First-principles data

When an unsupported (001) nanosheet comprising 5 cationic layers of t-Hf0.5Zr0.5O2 (P42/nmc) (Miller indices referred to a 3.6 × 3.6 × 5.2 Å cell, alternating Hf and Zr planes, clean surface) is calculated with one-shot HSE06 on r²SCAN+rVV10 orbitals and geometries (remark: not checked against measurements; it may have no barrier to the lower form; only metastable), the surface formation energy (mean of both faces) is 1.29 J/m2 and the relative energy ΔE referenced to monoclinic P21/c bulk is 538.5 meV per cation.

When a free-standing (100) slab of nonpolar orthorhombic (Pbcn) HfO2 with 6 cation layers (indexed using lattice parameters 4.9, 5.7 and 5.2 Å, applied biaxial strain of -3%, nothing adsorbed) is calculated with r²SCAN on r²SCAN+rVV10 geometries (remark: not checked against measurements; it may have no barrier to the lower form; only metastable), the surface formation energy (mean of both faces, relative to the equally strained crystal) is 2.27 J/m2, the relative energy (unstrained monoclinic P21/c bulk taken as zero) is 800.1 meV per cation and the magnitude of the vacuum-level step across the film is 0.25 eV.

When an unsupported (100) nanosheet comprising 8 cationic layers of t-ZrO2 (P42/nmc) ((a, b, c) = (3.6, 3.6, 5.2) Å for indexing, bare slab in a (2 × 1) simulation cell) is calculated with r²SCAN+rVV10 (remark: not checked against measurements; it may have no barrier to the lower form; only metastable), the surface formation energy (mean of both faces) is 1.93 J/m2, the relative energy ΔE referenced to monoclinic P21/c bulk is 622.7 meV per cation, the energy relative to the most stable structure found for this film is 100 meV per cation and the magnitude of the vacuum-level step across the film is 1.34 eV.